Simulation summary

- TlPbBr₂Cl [Cmcm, no. 63]: r2SCAN with spin–orbit coupling valence-band spin-splitting energy 0.00 meV, valence-band spin-splitting coefficient α 0.00 eV Å, CB spin splitting 0.00 meV, coefficient α of the linear-in-k spin splitting in the conduction band 0.00 eV Å
- C₄H₁₀N₈O₆Sr [P1̄, no. 2]: r2SCAN with spin–orbit coupling valence-band spin-splitting energy 0.00 meV, valence-band spin-splitting coefficient α 0.00 eV Å, CB spin splitting 0.00 meV, coefficient α of the linear-in-k spin splitting in the conduction band 0.00 eV Å
- AuGaS₂ [Fdd2, no. 43]: r2SCAN with spin–orbit coupling valence-band spin-splitting energy 54 meV, CB spin splitting 12 meV, coefficient α of the linear-in-k spin splitting in the conduction band 0.50 eV Å
- Ca2MgTeO6 [C2/m]: r2SCAN with spin–orbit coupling valence-band spin-splitting energy 0.00 meV, valence-band spin-splitting coefficient α 0.00 eV Å, CB spin splitting 0.00 meV, coefficient α of the linear-in-k spin splitting in the conduction band 0.00 eV Å